Simulation summary

With r²SCAN, we obtain for 193Ir Mössbauer spectroscopy of MoNi2Ir (Pnma) an Ir Mössbauer isomer shift with respect to iridium metal of 1.26 mm/s.
With r²SCAN, we obtain for the 193Ir Mössbauer spectrum of YIrZn11 (C2/m) an Ir Mössbauer isomer shift with respect to iridium metal of -0.44 mm/s.
Calculations on the 193Ir Mössbauer spectrum of Y2Ir2In (C2/c) with r²SCAN yield an Ir Mössbauer isomer shift with respect to iridium metal of 1.46 mm/s.
With r²SCAN, we obtain for 193Ir Mössbauer spectroscopy of Ca2IrZn3 (R-3m) an Ir Mössbauer isomer shift with respect to iridium metal of 0.14 mm/s.
With r²SCAN, we obtain for 193Ir Mössbauer spectroscopy of LaZrTaIr2 (I-4m2) an Ir Mössbauer isomer shift with respect to iridium metal of 2.63 mm/s.
With r²SCAN, we obtain for 193Ir Mössbauer spectroscopy of Ti2NbIr (Fm-3m) an Ir Mössbauer isomer shift with respect to iridium metal of 1.65 mm/s and a ΔEQ(Ir) of 0.00 mm/s.
Calculations on the 193Ir Mössbauer spectrum of HfNiIrIn (F-43m) with r²SCAN yield an Ir Mössbauer isomer shift with respect to iridium metal of 0.75 mm/s.
Calculations on 193Ir Mössbauer spectroscopy of Y2FeIrSi2 (P-4m2) with r²SCAN yield an Ir Mössbauer isomer shift with respect to iridium metal of 0.69 mm/s.
With r²SCAN, we obtain for the 193Ir Mössbauer spectrum of Ca6IrZn2 (P21/c) an Ir Mössbauer isomer shift with respect to iridium metal of 3.20 mm/s.
With r²SCAN, we obtain for 193Ir Mössbauer spectroscopy of SrIr2Zn5 (Immm) an Ir Mössbauer isomer shift with respect to iridium metal of 0.76 mm/s.
With r²SCAN, we obtain for 193Ir Mössbauer spectroscopy of BaMg2IrIn (P4/mmm) an Ir Mössbauer isomer shift with respect to iridium metal of 0.27 mm/s.
Calculations on the 193Ir Mössbauer spectrum of MgTa2Ir2 (P4/mbm) with r²SCAN yield an Ir Mössbauer isomer shift with respect to iridium metal of 1.52 mm/s.
Calculations on the 193Ir Mössbauer spectrum of Y5IrAu2 (Pbam) with r²SCAN yield an Ir Mössbauer isomer shift with respect to iridium metal of 2.84 mm/s.
Calculations on 193Ir Mössbauer spectroscopy of BaIrInGe (P4/nmm) with r²SCAN yield an Ir Mössbauer isomer shift with respect to iridium metal of -0.45 mm/s.
Calculations on the 193Ir Mössbauer spectrum of Sc2IrPd (Fm-3m) with r²SCAN yield an Ir Mössbauer isomer shift with respect to iridium metal of 2.00 mm/s and a ΔEQ(Ir) of 0.00 mm/s.
With r²SCAN, we obtain for 193Ir Mössbauer spectroscopy of Co3IrSb12 (R-3) an Ir Mössbauer isomer shift with respect to iridium metal of -0.31 mm/s.
With r²SCAN, we obtain for 193Ir Mössbauer spectroscopy of Hf3Co2Ir (Cmmm) an Ir Mössbauer isomer shift with respect to iridium metal of 1.82 mm/s.
Calculations on 193Ir Mössbauer spectroscopy of Sc3RuIr2Ge3 (Amm2) with r²SCAN yield an Ir Mössbauer isomer shift with respect to iridium metal of -0.09 mm/s.
Calculations on 193Ir Mössbauer spectroscopy of Ba2IrN (P4/mmm) with r2SCAN+rVV10 yield an Ir Mössbauer isomer shift with respect to iridium metal of 1.81 mm/s.
With r²SCAN, we obtain for 193Ir Mössbauer spectroscopy of Y2Ir2In3 (C2/m) an Ir Mössbauer isomer shift with respect to iridium metal of 0.47 mm/s.
Calculations on 193Ir Mössbauer spectroscopy of Y3MgRhIr2Sn2 (Amm2) with r²SCAN yield an Ir Mössbauer isomer shift with respect to iridium metal of 1.30 mm/s.
Calculations on 193Ir Mössbauer spectroscopy of BaIr2Al5 (Immm) with r²SCAN yield an Ir Mössbauer isomer shift with respect to iridium metal of 1.23 mm/s.
Calculations on 193Ir Mössbauer spectroscopy of YMgIr (Pnma) with r²SCAN yield an Ir Mössbauer isomer shift with respect to iridium metal of 2.07 mm/s.
Calculations on 193Ir Mössbauer spectroscopy of CaLaIr (Pnma) with r²SCAN yield an Ir Mössbauer isomer shift with respect to iridium metal of 2.50 mm/s.
Calculations on the 193Ir Mössbauer spectrum of IrPd2Al3 (P4/mmm) with r²SCAN yield an Ir Mössbauer isomer shift with respect to iridium metal of -0.35 mm/s.
Calculations on 193Ir Mössbauer spectroscopy of Y3Mg3Ir2Cu (P-62m) with r²SCAN yield an Ir Mössbauer isomer shift with respect to iridium metal of 2.15 mm/s.
With r²SCAN, we obtain for 193Ir Mössbauer spectroscopy of Sc3IrGe3 (Cmcm) an Ir Mössbauer isomer shift with respect to iridium metal of -0.06 mm/s.
Calculations on the 193Ir Mössbauer spectrum of BaIr2Si2 (I4/mmm) with r²SCAN yield an Ir Mössbauer isomer shift with respect to iridium metal of -0.09 mm/s.
With r²SCAN, we obtain for 193Ir Mössbauer spectroscopy of Y2IrZn (Fm-3m) an Ir Mössbauer isomer shift with respect to iridium metal of 1.69 mm/s and a ΔEQ(Ir) of 0.00 mm/s.
Calculations on the 193Ir Mössbauer spectrum of TiRhIrIn (I-4m2) with r²SCAN yield an Ir Mössbauer isomer shift with respect to iridium metal of 0.06 mm/s.
Calculations on 193Ir Mössbauer spectroscopy of Ir2B3 (P63/mmc) with r²SCAN yield an Ir Mössbauer isomer shift with respect to iridium metal of 0.63 mm/s.
With r²SCAN, we obtain for 193Ir Mössbauer spectroscopy of ZrRuIrSn (I-4m2) an Ir Mössbauer isomer shift with respect to iridium metal of -0.22 mm/s.